Calculated properties

Ga2PtLa (Cmmm), under biaxial strain of -3% in the (010) plane; rMS-RPBEl; theoretical band gap 0.00 eV
C18H8N4O2 (C2/m), pressurized to 1 GPa; r2SCAN+D3(BJ) (remark: doubtful); electron effective mass m* 1.36 m_e
PtNbS2Se2 (Cm); r2SCAN+D3(BJ); crystal density 6.866 g/cm³; average nearest-neighbor distance ⟨dNN⟩ 2.431 Å; unit cell dimension a 13.12 Å; lattice parameter b 3.503 Å; unit-cell parameter c 6.001 Å; cell angle beta (conventional cell) 116.6 degrees
Ni3Mn2 (R-3m); MS-PBEl (remark: doubtful); magnetic moment per atom 0.86 Bohr magnetons per atom
Sn6Ge7Pb3 (Pm); PBEsol; average DOS within approximately ±0.4 eV of the Fermi level 0.224 states/eV per atom
CuNiCoW (Pmmm); HSEsol; average DOS within approximately ±0.2 eV of the Fermi level 0.859 states/eV per atom; average electron speed at the Fermi level 3.462 10⁵ m/s
In3B5N5P3 (P3m1); vdW-DF3-opt1 (remark: doubtful: it includes the strain energy of another functional's geometry); formation energy per atom 0.25 eV per atom
InSbF6 (C2/m); r²SCAN; formation energy per atom -2.57 eV per atom